Calculated properties

| Crystal | Space group | Case | Functional | Remark | Result |
|---|---|---|---|---|---|
| MnBiO₄(110) | #141 | 5.1 Å slab | r2SCAN+rVV10 | - | E_vac − E_VBM 5.79 eV |
| W5RuPt4 | P4/mmm | - | PBEsol | - | heat of formation -0.17 eV atom⁻¹ |
| FeCo3Ni8 | P-31m | - | MEAM (force field) | - | G_Hill 89.96 GPa; isotropic Young's modulus in the Voigt–Reuss–Hill (VRH) scheme 234.8 GPa; C11 328.7 GPa; C12 143.5 GPa; C13 127.2 GPa; C33 356.2 GPa |
| Sc₂Zn | #139 | - | HISS | - | electronic density of states near the Fermi level (within about 0.2 eV) 0.768 states/eV per atom; mean Fermi velocity ⟨v_F⟩ 2.969 10⁵ m/s |
| Pd2Bi | P-62m | (10-10) surface, 20.0 Å film | HSEsol | - | electronic density of states near the Fermi level (within about 0.2 eV) 0.393 states/eV per atom |
| VSn₂S₅Se | #8 | two-dimensional structure, 2-layer | r2SCAN+D3(BJ) | doubtful | E_vac − E_CBM 6.22 eV |
| AgIn₂SbTe₂(100) | #36 | 13.7 Å slab | HSE06 | - | computed electronic band gap 0.86 eV |
| BaTi4S8 | R-3m | - | r2SCAN | - | lattice parameter a 6.884 Å; c-axis lattice parameter 22.86 Å |